Simulation summary

Q: What does ωB97M-V with measured sublimation enthalpies give for the reaction RhCp(CO)2(g) + 11/8 O2(g) → Rh(s) + 3/4 CpH(g) + 5/4 CO2(g) + 2 CO(g) + 1/4 H2O(g) (remark: this method missed its lab check)?
A: The ΔH(298 K) of reaction is -5.66 eV.

Q: What does CCSD(T) with measured sublimation enthalpies give for the reaction Ir(CH2CHCH2)(CO)3(g) + 7 H2O2(g) → Ir(s) + 3 CO2(g) + 3 CO(g) + 3/2 H2(g) + 8 H2O(g)?
A: The ΔH(298 K) of reaction is -21.92 eV.